Calculated properties

At the rev-vdW-DF2 level, CH3NHCH2 adsorbed on the Mo(110) surface shows a shortest C–Mo bond length between adsorbate and surface of 2.28 Å, a shortest N–Mo bond length between adsorbate and surface of 2.23 Å, a longest C-H bond length in the adsorbate of 1.13 Å, a longest C-N bond length in the adsorbate of 1.49 Å and a d(N–H) in the adsorbate of 1.03 Å.